compound  symmetry  system  method  result
hexagonal LaZn<sub>5</sub>  P6/mmm, hexagonal  biaxially strained by -2.4% in the (0001) plane  SevenNet-0 (machine-learned potential)  energy relative to the unstrained cell 6.548 meV/atom; mean in-plane stress, positive in tension -2.438 GPa
zincblende GaN  F-43m, cubic  ε<sub>biax</sub> = +2.4% in the (110) plane, all other strains zero  Tersoff (force field)  energy relative to the unstrained cell 18.96 meV/atom; mean in-plane stress, positive in tension 10.55 GPa
quartz (SiO<sub>2</sub>)  P3<sub>2</sub>21, trigonal  biaxially strained by +2% in the (0001) plane  GGA-PBEsol  energy relative to the unstrained cell 1.623 meV/atom; mean in-plane stress, positive in tension 1.381 GPa
monoclinic AlIn<sub>2</sub>Ga<sub>3</sub>N<sub>6</sub>  Cm, monoclinic  +1.5% [100] uniaxial strain, lateral dimensions fixed  GFN1-xTB (tight binding)  energy relative to the unstrained cell 1.458 meV/atom; uniaxial stress, positive in tension 2.161 GPa
ZrTiVN3  P3m1  +0.8% uniaxial strain along [1-100]  PET-OMAD-S (machine-learned potential)  energy relative to the unstrained cell 0.508 meV/atom; uniaxial stress, positive in tension 2.129 GPa
CsCl-type RuAl  -  biaxially strained by +1.5% in the (001) plane  CHGNet 0.3.0 (machine-learned potential)  energy relative to the unstrained cell 3.932 meV/atom; mean in-plane stress, positive in tension 3.181 GPa
monoclinic Ge<sub>11</sub>Si  Cm, monoclinic  biaxially strained by -0.5% in the (010) plane  GFN1-xTB (tight binding)  energy relative to the unstrained cell 0.448 meV/atom; mean in-plane stress, positive in tension -0.608 GPa
corundum-type In<sub>2</sub>O<sub>3</sub>  -  biaxially strained by +1% in the (11-20) plane  PBE+D3(BJ)  energy relative to the unstrained cell 1.792 meV/atom; mean in-plane stress, positive in tension 2.140 GPa
beta-Ag<sub>2</sub>Se  -  biaxially strained by -0.75% in the (001) plane  r²SCAN  energy relative to the unstrained cell 0.354 meV/atom; mean in-plane stress, positive in tension -0.383 GPa
orthorhombic BaSrZr<sub>2</sub>O<sub>6</sub>  Pmm2, orthorhombic  uniaxial [001] strain of +2.4%  DFT-LDA  energy relative to the unstrained cell 4.801 meV/atom; uniaxial stress, positive in tension 4.300 GPa
tetragonal Ba<sub>3</sub>Zr<sub>2</sub>TiO<sub>9</sub>  P4/mmm, tetragonal  uniaxial [110] strain of +0.5%  rigid-ion Morse (force field)  energy relative to the unstrained cell 0.269 meV/atom; uniaxial stress, positive in tension 1.215 GPa
NaCO2  P21/c  -0.5% uniaxial strain along [010]  GGA-PBEsol  energy relative to the unstrained cell 0.083 meV/atom; uniaxial stress, positive in tension -0.390 GPa
cubic TiO<sub>2</sub>  Fd-3m, cubic  ε<sub>biax</sub> = +2.25% in the (001) plane, all other strains zero  GGA-PBE  energy relative to the unstrained cell 14.20 meV/atom; mean in-plane stress, positive in tension 3.917 GPa
Sn2SSe  -  sheet, +3.2% uniaxial strain in its plane, at right angles to a shortest lattice vector  PET-MAD-S 1.6 (machine-learned potential)  energy relative to the unstrained cell 1.346 meV/atom; uniaxial stress, positive in tension 0.505 N/m
orthorhombic SrTiO<sub>3</sub>  Amm2, orthorhombic  +3% [001] uniaxial strain, lateral dimensions fixed  GGA-PBE  energy relative to the unstrained cell 5.799 meV/atom; uniaxial stress, positive in tension 4.984 GPa
trigonal HgCd<sub>7</sub>S<sub>6</sub>Te<sub>2</sub>  P3m1, trigonal  biaxially strained by -1% in the (0001) plane  PBE+D3(BJ)  energy relative to the unstrained cell 1.494 meV/atom; mean in-plane stress, positive in tension -0.899 GPa